Simulation summary

Crystal  Space group  Case  Method  Remark  Result
SiH2OC(CH3)(CHC(CH3)(O))* → acac* + SiH2* on Ru(10-11)  -  acac: acetylacetonate  RPBE//rev-vdW-DF2  not checked against measurements  energy change of the surface reaction, each species adsorbed on its own -0.62 eV
step TiI4* + SiCl3* → TiI3* + SiCl3I* on the Si/Ti-terminated (131) facet of C54-TiSi2 (axes a < b < c)  -  -  optB88-vdW//rev-vdW-DF2  this method puts whole depositions too far uphill; an adsorbate has partly split  energy change of the surface reaction, each species adsorbed on its own 0.56 eV
Si(GeH3)(OH)F–GeH3 + H2O (aqueous Si–Ge cleavage, SiGe cluster model)  -  associative mechanism, in pure water, 3 extra water molecules treated explicitly  ωB97M-V/SMD//B3LYP-D4  this method missed its lab check; ωB97M-V's barriers for Ge and SiGe are far above those from measured etch rates  gas-phase electronic component of the free-energy barrier at 25 °C 46.1 kJ mol⁻¹; continuum solvation contribution to the Gibbs energy of activation at 25 °C -30.3 kJ mol⁻¹; zero-point energy contribution to the Gibbs free energy of activation at 25 °C 5.6 kJ mol⁻¹; thermal contribution to the activation enthalpy (excluding zero-point energy) at 25 °C -3.2 kJ mol⁻¹; activation entropy term −TΔS‡ at 25 °C 51.4 kJ mol⁻¹
amorphous In-Ga-O with In:Ga = 1:5  -  O atom (bonded to 2 In and 2 Ga; 2.94 Å from the defect) at interstitial H (charge -1; as a hydroxyl; nearest metals Ga at 2.3 Å, Ga at 2.7 Å, Ga at 2.7 Å, Ga at 2.7 Å and In at 2.8 Å)  DFT-r2SCAN  such values missed their lab check; a learned potential made the glass; metals trap two of the electrons, and in HSE06 such forms are almost never as stable as charge +1; includes a lasting rearrangement of the glass  electric quadrupole coupling constant C_Q of the O-17 nucleus 1.34 MHz; electric-field-gradient (EFG) asymmetry η 0.79
sphalerite-type AlN with 4.17% Si occupancy of the cation sites and 4.17% C occupancy of the anion sites  -  zero stress, one Al46Si2C2N46 special quasirandom structure (SQS)  HSE06 on r²SCAN+rVV10 geometries  this method missed its lab check  calculated band gap E_g (counting any defect levels) 3.67 eV
amorphous Ga-Zn-O with Ga:Zn = 1:1  -  O atom (of a hydroxyl; neighbours Zn at 1.99 Å (which has 4 O), Zn at 2.01 Å (4 O), Zn at 2.04 Å (4 O); H at 1.028 Å; 1.03 Å from the defect) at interstitial H (charge -1; as a hydroxyl; nearest metals Zn at 2.2 Å, Zn at 2.3 Å, Zn at 2.4 Å, Zn at 2.5 Å and Zn at 2.8 Å)  DFT-r2SCAN  such values missed their lab check; a learned potential made the glass; metals trap two of the electrons; includes a lasting rearrangement of the glass  electric quadrupole coupling constant C_Q of the O-17 nucleus -2.77 MHz; electric-field-gradient (EFG) asymmetry η 0.87
an O vacancy near the interface of amorphous HfO2 on amorphous In2O3  -  0.6 Å into the amorphous In2O3 from interface 1, at a site bonded to 1 Hf + 2 In  DFT-HSE06  one site in one model; one charge is only metastable; the glass itself may hold the carrier; a lower state of another sort isn't counted; a lower structure may be missing; this method missed its lab check  (+2/0) charge transition level above the VBM of amorphous HfO2 2.65 eV; depth of the (+2/0) defect level below the conduction band edge of amorphous HfO2 2.91 eV
4H-SiC  -  silicon monovacancy (V_Si), 4H phase, silicon k position, net charge +2 on the defect  HSE06 (partly with r²SCAN force constants) + T-matrix  not checked against measurements; the defect's scattering is probably a little low; a charged defect's resonance can depend on the cell's size; the change in the bonds probably reaches beyond the atoms calculated; rough, as its electronic state depends on the k-points; a lower structure may have been missed; this charge state may not be the stable one  ν_res, lowest resonant scattering frequency of phonons, sharp or broad, from phase shifts 7.5 THz
Mo at the Ir(111)/N-terminated wurtzite AlN(000-1) coincidence interface  -  areal solute density 1/0.77 nm⁻², commensurate 4:3 surface cells, θ = 30°, ε(AlN) = 1%, 1%  RPBE  not checked against measurements; an idealized interface, with no sites tried inside the AlN  ΔE_seg for the most stable segregation site, bulk Ir substitutional reference (negative = attractive) -0.03 eV
clean amorphous InGaZnO4 surface  -  band of the Ga-C stretch of CH3 bonded to Ga (one mode per cell) at the reacting site before the step AlMe2* → AlMe* + Me* (earlier: AlMe3 monomer dissociates at its bond to Me), lateral cell size 1.2 nm²  rev-vdW-DF2  not checked against measurements; one small patch, and a learned potential made the glass  surface-normal component of the infrared intensity per cell 2.3 km/mol
initially bare TiN(100), after 2.8 exchanges per nm² of N for 3 Cl  -  one impact of a neutral 25 eV Ar atom, incident along the normal, aimed at a point 0.1 Å from the highest Ti atom, on a line that passes 0.10 Å from Ti at the top and 0.09 Å from N 1.9 Å below the top, slab at 0 K  r²SCAN molecular dynamics  one trajectory, not a mean  Ar projectile depth at deepest penetration (from the topmost host atom, positive downward) -1.32 Å; smallest projectile–Cl internuclear distance during the collision 2.43 Å; smallest projectile–Ti internuclear distance during the collision 1.52 Å; energy of the most energetic Ti recoil in the target 13.36 eV; energy of the most energetic N recoil in the target 3.05 eV; energy of the most energetic Cl recoil in the target 1.62 eV
(101) surface of α-cristobalite SiO2 with 4.9 Q³ silanols per nm²  -  reaction Zn-O-H* + Ti(OMe)4 → Zn-O-Ti(OMe)3* + MeOH (next cycle's ligand exchange; following O-H* + ZnMe2 → O-ZnMe* + CH4 and then O-ZnMe* + H2O → O-Zn(OH)* + CH4; the grafted Zn is bonded to one O and one OH of the surface), periodic cell with a 1.63 nm² cross section  transition-state theory on HSE06-D3(BJ)//r²SCAN+rVV10  r2SCAN+rVV10 missed its lab check on barriers; the products lie above the transition state  log10(k_f/s⁻¹) at 100 °C starting from the adsorbed pre-reaction complex 3.2; log10(k_f/s⁻¹) at 200 °C starting from the adsorbed pre-reaction complex 5.2; log10(k_f/s⁻¹) at 300 °C starting from the adsorbed pre-reaction complex 6.5; log10(k_f/s⁻¹) at 400 °C starting from the adsorbed pre-reaction complex 7.4
w-AlN:Dy with Dy at 25% of cation sites  -  0 GPa, one Al36Dy12N48 quasirandom supercell, spatially uniform +P to −P switching through P6_3/mmc  r²SCAN+rVV10  not checked against measurements  activation barrier for ferroelectric switching 250.5 meV per formula unit; reaction energy of polarization switching, E_final − E_initial, without dopant rearrangement 10.8 meV per formula unit; spontaneous polarisation along c, taken as half the switched charge 113.8 μC/cm2
Mo(111) with one top-layer Mo atom replaced by Ni  -  -  r²SCAN+rVV10 on rescaled rev-vdW-DF2 geometries  the same calculation in rev-vdW-DF2 missed its lab check on pure metals  Ni-for-Mo replacement energy (reference states: ferromagnetic solid for Ni, elemental solid for Mo) -0.26 eV; segregation energy relative to the equivalent site 5.2 Å below the surface (negative if this site is favored) -1.45 eV
amorphous Ga2O3 (a-Ga2O3)  -  O atom (bonded to 3 Ga; 3.82 Å from the defect) at an O vacancy with one H 2.4 Å away (charge -1; as H on metal; the missing O was bonded to 4 Ga; the metals nearest to the vacant site are Ga at 1.2 Å, Ga at 1.5 Å, Ga at 3.2 Å, Ga at 3.4 Å and Ga at 3.4 Å)  HSE06 on r²SCAN geometries  such values missed their lab check; a learned potential made the glass; metals trap two of the electrons  electric quadrupole coupling constant C_Q of the O-17 nucleus 5.91 MHz
amorphous Ga-Zn-O with Ga:Zn = 1:5  -  O atom (of a hydroxyl; neighbours Zn at 1.94 Å (which has 4 O), Zn at 2.02 Å (4 O), Zn at 2.12 Å (4 O); H at 0.975 Å; 0.97 Å from the defect) at an O vacancy holding two H (charge +2; as one H on metal and a hydroxyl; the missing O was bonded to 1 Ga and 3 Zn; nearest metals Ga at 1.7 Å, Zn at 2.1 Å, Zn at 2.1 Å, Zn at 2.3 Å and Zn at 3.4 Å)  HSE06 on r²SCAN geometries  such values missed their lab check; a learned potential made the glass  electric quadrupole coupling constant C_Q of the O-17 nucleus -6.11 MHz; electric-field-gradient (EFG) asymmetry η 0.43
Al3Sc  No. 221  freestanding 0.94 nm thick membrane with (111) surface orientation, made, number of atomic layers: 4, T: 300 K, transport axis: [10-1]  DFT-r2SCAN  not checked against measurements  conductivity ratio σ/σ_bulk assuming equal, constant relaxation times 0.370
Si dangling bond (backed by two C and one N) with an added S near the nitrided SiO2/4H-SiC(11-20) interface  -  0.7 Å into the 4H-SiC from interface 2  HISS  one site in one model; one charge is only metastable; a lower structure may be missing; the same calculation in HSE06 missed its lab check  thermodynamic transition level ε(+1/0) relative to the 4H-SiC valence band maximum -0.13 eV
Zn-for-W substitution in amorphous W50Si20N30  -  average over sites  PBEsol on r²SCAN geometries  not checked against measurements; a learned potential made the glass; some hops differ from the host atom's; only 2 sites gave a value; sites were chosen for an easy hop of the host's atom  attractive interaction energy with a neighbouring W vacancy (negative if repulsive) 0.21 eV; activation energy offset from tungsten self-diffusion by vacancy hopping (migration energy difference minus vacancy binding energy) -1.86 eV
diamond cubic Si  Fd-3m  Ge on Si's site next to interstitial Si, net spin 1 μB at charge +1 and 0 μB at charge 0, in a metastable form at charge +1  HISS  it has rearranged away from the named sites; one charge is never the lowest (negative U); from an extrapolated curve; such barriers missed their lab check, and real ones can be far lower  classical electron trapping barrier from configuration-coordinate potential energy curves, defect charge +1 before capture 0.47 eV; classical h⁺ capture barrier (CCD curve crossing, q_initial = 0) 0.10 eV
Al(CH3)3* → Al(CH3)2* + CH3* over CoAl(110) terminated by Al and Co, CO precoverage 6.6 nm⁻²  -  simulation cell of 0.91 nm² in the surface plane  harmonic transition-state theory on r²SCAN+rVV10//rev-vdW-DF2  the same calculation in rev-vdW-DF2 missed its lab check on clean surfaces' barriers; the layer rearranges into a higher form than its reference, and a lower one may exist; no saddle, as the path falls straight to the products; the slab's lower magnetic state isn't used; DFT didn't follow the whole path  log10 of the reverse reaction rate per site in s⁻¹ at unit coverages and 300 °C 2.0; log10 of the reactive sticking probability at 300 °C, assuming no blocking by the layer 0.0
unsupported (110) nanosheet of 10 cation layers taken from cubic rock-salt GaN (Fm-3m)  -  double-sided adsorption, 5 H2O per side per (2×2) cell of 50 Å²  PBEsol on r²SCAN+rVV10 geometries  the same calculation in r2SCAN+rVV10 missed its lab check; the bare film is only metastable  adsorption energy per H2O relative to the bare film (negative if favorable) -2.604 eV
heavily cadmium-doped 3C-SiC (F-43m, doping concentration 1.5×10²¹ cm⁻³, 3.12% C-site substitution)  -  periodically doped with neutral impurities, r2SCAN cell parameters from before doping  DFT-r2SCAN  not checked against measurements  average linear lattice strain if the cell were allowed to relax 0.989 %; fractional lattice constant change divided by dopant number density 6.54 Å3; calculated E_g(strained) − E_g(unstrained) for the dopant-induced lattice strain alone 0.019 eV
2H-AlN  -  Al-site Ti paired with Al-site Si, q = -1, S = 3/2, approximately C1 symmetry  r²SCAN on HSE06 geometries  -  total aluminum spin population 0.58 electrons; total nitrogen spin population 0.56 electrons; total silicon spin population 0.04 electrons; total titanium spin population 1.82 electrons